Simulation summary

GGA-PBEsol gives the Zr_{Hf}^0 defect (next to 3 C and 3 N) in C2 Hf2 N1 Zr1 in P3m1 (under +2.4% of biaxial strain in the (0001) plane, 24-atom cell) a density of states within about 0.4 eV of the Fermi level of 0.182 states/eV per atom.
PET-OMat-S (machine-learned potential) predicts that the zirconium titanium nitride ZrTi2N3 in Immm (remark: without LO-TO splitting) has a highest zone-center phonon frequency of 551 cm⁻¹.
r²SCAN gives InGa5As6 in P3m1 a lattice constant a of 8.088 Å and a lattice constant c of 20.06 Å.
DFT-LDA predicts that the (0 1 0) facet of Au-Al compound AuAl in P21/m (3.5 Å film) (remark: doubtful) has a density of states within about 0.4 eV of the Fermi level of 0.420 states/eV per atom.
GGA-PBEsol predicts that FeNiGe2 in Pmn21 has a lowest optical phonon at the zone centre (negative if imaginary) of 106.3 cm⁻¹.
GGA-PBEsol gives Cl substituting for Se in a sheet of NbWS3Se (25% Cl) a height between the outermost atoms of 3.277 Å, a mean distance from the doped site to its 3 nearest neighbours of 2.485 Å and a change in area per atom of -0.630 %.
GGA-PBEsol predicts that the (11-20) facet of rhombohedral lanthanum gallium oxide (8.3 Å film) has a mean distance to the nearest neighbour of 2.016 Å, a distance between the film's outermost nuclei of 7.445 Å and a shortest distance between two atoms of 1.882 Å.
LAK gives the (0 0 1) facet of cadmium metastannate in C2/m (7.0 Å film) an ionization potential of 8.01 eV.